DFT results

When Ag2Hg6BiSbO12 (#148) is calculated with BLYP (remark: doubtful: it includes the strain energy of another functional's geometry), the excess enthalpy over a mechanical mixture of R-3c AgHg3SbO6 and R-3c AgHg3BiO6 is 0.240 meV per atom.

We ran HSE12s on the (010) facet of Mn2Fe5 (#2) (10.6 Å thick film) and found that its density of states N(E) averaged over approximately E_F ± 0.2 eV is 0.288 states/eV per atom, its spin polarisation in the vicinity of the Fermi level is -8.62 % and its largest on-site spin moment is 4.247 Bohr magnetons.

When a Li(Cu) center (6-fold site) in Cu4GaP10 (#160) (1 in every 8 substituted) is calculated with DFT-PBEsol, the density of states N(E) averaged over approximately E_F ± 0.4 eV is 0.333 states/eV per atom.

We ran DFT-HSE06 on NiCu (#194) and found that its density of states N(E) averaged over approximately E_F ± 0.4 eV is 0.482 states/eV per atom.

When a Sb(Ti) center in Ti2AlN MAX phase (1 in every 16 substituted) is calculated with optB86b-vdW (remark: doubtful: it includes the strain energy of another functional's geometry), the substitutional energy is 4.5 eV.

We ran DFT-PBEsol on a neutral V(Zn) center in TiCu3Zn4 (#123) (32-atom supercell, elemental reference states) and found that its formation enthalpy is 1.6 eV.

We ran DFT (LDA) on a neutral S(i) center in Pt4S2Se3Te3 (#1) (cell size N_atoms = 24) and found that its density of states N(E) averaged over approximately E_F ± 0.4 eV is 0.303 states/eV per atom.

We ran DFT-PBEsol on Zr3Ga3Al (#12) (remark: without LO-TO splitting) and found that its highest phonon wavenumber at q = 0 (without LO–TO splitting) is 357 1/cm.